1. rearranged form of α-cristobalite SiO2(101) with NH2, after replacing 0.6 NH2 per nm² by F, reaction NH2(surface) + HF(g) → F(surface) + NH3(g), 1.63 nm² cell: RPBE//r²SCAN+rVV10 (remark: not checked against measurements; the surface is metastable, as it has a lower form) coverage-averaged reaction energy, 0 → this coverage -0.89 eV
2. Cl-covered GaN(10$\bar{1}$0) at a coverage of 2.0 Cl atoms/nm², starting from the clean surface, reaction Cl(g) → Cl(surface), simulation cell with a 0.99 nm² cross-section parallel to the surface: RPBE//r²SCAN+rVV10 (remark: not checked against measurements) coverage-averaged reaction energy, 0 → this coverage -2.45 eV
3. S-covered ZrN(100) at a coverage of 14.3 S atoms/nm², starting from the clean surface, reaction H2S(g) → S(surface) + H2(g), simulation cell with a 0.84 nm² cross-section parallel to the surface: r²SCAN+rVV10 (remark: not checked against measurements; a rebuilt layer, which a real surface needn't reach; its electronic state is in doubt; the slab may be too thin) coverage-averaged reaction energy, 0 → this coverage -0.99 eV
4. rearranged form of bare monoclinic ZrO2(001), after replacing 5.6 O per nm² by 2 F each, reaction O(surface) + 2 HF(g) → 2 F(surface) + H2O(g), 1.07 nm² cell: RPBE//r²SCAN+rVV10 (remark: not checked against measurements) coverage-averaged reaction energy, 0 → this coverage -1.73 eV, coverage-averaged reaction energy, 2.8 nm⁻² → this coverage -1.38 eV